| Compound | Space group | Theory | Remark | E_form [eV atom⁻¹] |
|---|---|---|---|---|
| N3TaTi2 | P63mc, #186 | DFT-r2SCAN | - | -1.3 |
| Y2TaNbSi2 | P-4m2 | DFT-PBEsol | - | -0.7 |
| Al4O8Ti | C2/m, #12 | DFT-r2SCAN | - | -3.3 |
| V5RuGe2 | P-4m2 | DFT-r2SCAN | - | -0.5 |
| BaMnAs | P4/nmm | SevenNet-0 (machine-learned potential) | doubtful: it relaxed to a cell whose proportions differ from the given one's by over 8% | -0.6 |
| AlIn2N4Sc | R3m, #160 | PET-MAD-S 1.6+D3(BJ) (machine-learned potential) | - | -0.9 |
| AlAu2Hf | Fm-3m, #225 | DFT (LDA) | - | -0.6 |
| LiYTe2 | P-3m1 | PET-OMat-S (machine-learned potential) | - | -1.3 |